Calculated properties

Task: estimate the PET-OMat-S (machine-learned potential) result for Ge3Ni3PtSi in #6 (-2.4% biaxial strain in the (001) plane).
Answer: volume 13.9 Å³/atom